First-principles data

Hg3STe2 (space group No. 5), I on the Te site (ITe), 1 in 8 by r2SCAN+D4 => substitution energy 0.18 eV
SnSiO4 (space group No. 65), Bi on the Si site (BiSi), 1 in 4 by PET-OMat-S (machine-learned potential) => substitution energy 5.57 eV
TiAu2 (space group I4/mmm), Lu substituting for Au, 1 in 18 by GGA-PBEsol => substitution energy 1.45 eV
Y2TaPt9 (space group No. 123), Gd on the Y site (GdY), 1 in 4 by GGA-PBEsol => substitution energy 0.17 eV
CuGaBr4 (space group No. 82), Cl on the Br site (ClBr), 1 in 20 by r2SCAN meta-GGA => substitution energy -0.30 eV
GaAlPSb (space group No. 6), Ge on the Sb site (GeSb) (site 2 of 2), 1 in 8 by HSE06 hybrid DFT (remark: doubtful: it includes the strain energy of another functional's geometry) => substitution energy 0.90 eV
NbSeO5 (space group No. 1), Sc on the Nb site (ScNb) (6-fold site), 1 in 4 by OFR2 (remark: doubtful: it includes the strain energy of another functional's geometry) => substitution energy 0.41 eV
β-gallium(II) sulfide (space group No. 194), I on the S site (IS), 1 in 16 by rVV10 => substitution energy 1.77 eV